According to LDA, Ba2BiTaO6 (I4/m) has a ΔEf of -2.90 eV atom⁻¹.
At the r2SCAN level, a 2D slab of BiSbCl6 (remark: doubtful: it includes the strain energy of another functional's geometry) shows a ΔEf of -1.03 eV atom⁻¹.
According to PET-OMat-S (machine-learned potential), TaMo2Si6 (C222) has a ΔEf of -0.45 eV atom⁻¹.
According to vdW-DF2, MnPt3 (P4/mmm) (remark: not the ground state; doubtful: it includes the strain energy of another functional's geometry) has a ΔEf of -0.29 eV atom⁻¹.
At the PBE level, TiSi3O8 (P2/m, monoclinic) shows a ΔEf of -2.68 eV atom⁻¹.
According to PBEsol, Na6CSe (P-6m2) has a ΔEf of 0.15 eV atom⁻¹.
At the PBE level, NbVSi2 (Pmmm, orthorhombic) shows a ΔEf of -0.30 eV atom⁻¹.
According to PET-OMAD-S (machine-learned potential), Ga3AlSb4 (P3m1, trigonal) has a ΔEf of -0.12 eV atom⁻¹.
At the PET-MAD-S 1.6 (machine-learned potential) level, In4Sb2AsP (P-42m) shows a ΔEf of -0.27 eV atom⁻¹.
At the PBEsol level, Ti3CoNi4Si4 (Pm) shows a ΔEf of -0.78 eV atom⁻¹.
At the PBE level, HfTiN2 (P-6m2, hexagonal) shows a ΔEf of -1.58 eV atom⁻¹.
At the r2SCAN level, AlBSb2 (P3m1, trigonal) shows a ΔEf of 0.24 eV atom⁻¹.
At the PBE level, TiTaNb2Co8 (P3m1) (remark: doubtful: it includes the strain energy of another functional's geometry) shows a ΔEf of -0.20 eV atom⁻¹.
At the r2SCAN+rVV10 level, TiNbCo4Al2 (Pmm2, orthorhombic) (remark: doubtful: it includes the strain energy of another functional's geometry) shows a ΔEf of -0.17 eV atom⁻¹.
At the vdW-DF level, MoNbCN (R3m, rhombohedral) shows a ΔEf of -0.57 eV atom⁻¹.
According to r2SCAN, Ir2Pt2GeSi3 (Pm, monoclinic) has a ΔEf of -0.70 eV atom⁻¹.